Calculated properties

[r2SCAN+rVV10] clean (0001) surface of ruthenium, band of the antisymmetric deformation of CH3 bonded to N (mixed with the umbrella of CH3 bonded to N; the higher in wavenumber of 2 such; 2 modes per cell) at the reacting site before the step NMe2* → NMe* + CH3* (earlier: NMe2 is adsorbed alone), 1.0 nm² cell (remark: not checked against measurements): IR intensity per cell from the dynamic dipole normal to the surface = 4.5 km/mol
[HSE06 on r2SCAN geometries] amorphous indium-gallium oxide (1:5 In:Ga), Ga atom (bonded to 4 O; 3.30 Å from the defect) at an O vacancy (charge +2; the missing O was bonded to 1 In and 2 Ga; nearest metals Ga at 1.9 Å, In at 2.2 Å, Ga at 2.3 Å, Ga at 3.2 Å and Ga at 3.3 Å) (remark: such values missed their lab check; a learned potential made the glass): ⁷¹Ga quadrupolar coupling constant C_Q = 11.7 MHz
[r2SCAN+rVV10//rev-vdW-DF2] reaction Hf(NH2)Cp2* + H* → Hf(NH2)(Cp)* + CpH* on Hf/N-terminated HfN(100) (remark: this method puts whole depositions too far uphill): ΔE_rxn (species adsorbed separately) = 0.14 eV
[RPBE//rev-vdW-DF2] CH3C* dissociation to CH2C* + H* on the RuAl(110) surface exposing both Al and Ru: reaction barrier measured from the adsorbed reactant = 0.75 eV